Within r2SCAN+rVV10, C adsorbed on a freestanding phosphorene monolayer (remark: the same atoms are lower as another defect; not checked against measurements) is found to have a formation energy when neutral (from graphite) of 3.05 eV.

Within HSE06, vanadium on S's site in free-standing monolayer 2H-WS2 (remark: a hybrid suits the metal reservoir poorly; not checked against measurements) is found to have a ΔE_f(D⁰) with bcc V and α-S reservoirs of 3.46 eV.

Ti on Te's site in free-standing monolayer 2H-MoTe2 was studied in rev-vdW-DF2 (remark: not checked against measurements), where its formation energy when neutral (from hcp Ti and solid Te) equals 1.98 eV.

In on Mo's site in free-standing monolayer 2H-MoSe2 was studied in r2SCAN+rVV10 (remark: a lower bound, as the guest's own compounds aren't counted; not checked against measurements), where its defect formation energy in the neutral charge state, Mo-rich limit, elemental solid In reference equals 4.06 eV and its defect formation energy in the neutral charge state, Se-rich limit, elemental solid In reference equals 2.01 eV.

Within HSE06, Ir on Pt's site beside a vacancy of S in free-standing monolayer 1T-PtS2 (remark: a hybrid suits the metal reservoir poorly; a lower bound, as the guest's own compounds aren't counted; not checked against measurements) is found to have an E_form of the neutral defect, Pt-rich, Ir reference: fcc bulk of 1.61 eV and an E_form of the neutral defect, S-rich, Ir reference: fcc bulk of 0.89 eV.

Within rev-vdW-DF2, Ge substitutional at the Ga site of freestanding single-layer GaS (remark: not checked against measurements) is found to have a formation energy when neutral (from diamond-structure Ge and solid Ga) of 1.87 eV.

Within rev-vdW-DF2, Se-substitutional Bi in freestanding ML 2H-WSe2 (remark: a lower bound, as the guest's own compounds aren't counted; not checked against measurements) is found to have a defect formation energy in the neutral charge state, W-rich limit, elemental solid Bi reference of 1.70 eV and a defect formation energy in the neutral charge state, Se-rich limit, elemental solid Bi reference of 2.44 eV.

Within HSE06, C_S adjacent to V_S in the same S plane, free-standing 2H-MoS2 single layer (remark: a lower bound, as the guest's own compounds aren't counted; not checked against measurements) is found to have a charge-neutral formation energy, Mo-rich limit, C from graphite of 4.04 eV and a charge-neutral formation energy, S-rich limit, C from graphite of 6.96 eV.

Within r2SCAN+rVV10, Ta_B defect in a freestanding h-BN monolayer (remark: depends on the cell's size; not checked against measurements) is found to have a ΔE_f(D⁰) with bcc Ta and α-B reservoirs of 6.47 eV.

Within rev-vdW-DF2, tantalum atom replacing zirconium in a free-standing 1T-ZrS2 monolayer (remark: a lower bound, as the guest's own compounds aren't counted; not checked against measurements) is found to have an energy of formation when neutral, zirconium-rich, taking tantalum from its bcc crystal of 2.01 eV and an energy of formation when neutral, sulfur-rich, taking tantalum from its bcc crystal of -2.68 eV.

Within rev-vdW-DF2, N on the Se sublattice in 2D Janus MoSSe (2H, free-standing monolayer) (remark: not checked against measurements) is found to have an E^f[D^0] with N2 gas and solid Se as reservoirs of 1.20 eV.

S adsorbed on free-standing single-layer TiS3 was studied in rev-vdW-DF2 (remark: depends on the cell's size; not checked against measurements), where its E_f (q = 0) vs. α-S equals 1.05 eV, its E_form of the neutral defect, Ti-rich equals 2.43 eV and its E_form of the neutral defect, S-rich equals 1.05 eV.

Within rev-vdW-DF2, a lone Pd adatom on free-standing Cairo-pentagonal monolayer PdSe2 (remark: not checked against measurements) is found to have a neutral defect formation energy referenced to fcc Pd of 1.37 eV, an E_form of the neutral defect, Se-rich of 1.75 eV and an E_form of the neutral defect, Pd-rich of 1.37 eV.

Within HSE06, carbon atom replacing selenium in a free-standing 1T-HfSe2 monolayer (remark: depends on the cell's size; not checked against measurements) is found to have a formation energy when neutral (from graphite and solid Se) of 4.73 eV.

O on Se's site in free-standing monolayer 1T-PtSe2 was studied in r2SCAN+rVV10 (remark: not checked against measurements), where its E^f[D^0] with O2 gas and solid Se as reservoirs equals 0.34 eV.

Within r2SCAN+rVV10, Bi adsorbed on free-standing single-layer GaSe (remark: not checked against measurements) is found to have a ΔE_f (q = 0, solid Bi reference) of 2.31 eV.